Ga₂Zr₃N [P4₁32] was studied in r2SCAN meta-GGA, where its bulk modulus equals 150 GPa.
silver orthosilicate [P4₂/n] was studied in AMSET without the carriers' screening of phonons (r2SCAN's bands fitted to HSE06's, with spin-orbit coupling), where its polar optical phonon (POP) fraction of intrinsic hole scattering at 600 K equals 96 %, its ratio of the maximum p-type power factor along the best axis to the worst-axis power factor at the same carrier concentration (AMSET, 600 K) equals 1.6, its (S²σ)_max for hole doping along the highest-PF axis (AMSET, T = 600 K) equals 6.3 μW/(cm K²), its electrical conductivity σ computed with AMSET for 10¹⁹ cm⁻³ hole doping at 600 K equals 6 S/cm and its hole drift mobility μ computed using AMSET at a carrier density of 10¹⁹ cm⁻³ and 600 K equals 4 cm²/Vs.
Na3VO4 [Pmn21] was studied in r2SCAN+rVV10, where its magnetic moment per atom equals 0.00 μB/atom.
Within r2SCAN meta-GGA, GaK₃Te₃ [P2₁/c] is found to have an average volume per atom of 39.2 A^3/atom.